First-principles data

| Compound | Case | Method | Remark | N_p↑ − N_p↓ in the atom's PAW sphere [electrons] |
|---|---|---|---|---|
| m-HfO₂ | complex formed by niobium incorporated on the hafnium sublattice and nitrogen at an interstitial site, charge +1, spin 1/2, about C1 symmetry, nucleus: O with 4 Hf at 2.13 to 2.29 Å, 2.79 Å from the atom with the most spin | HSE06 | this charge is never the stable one | 0.009 |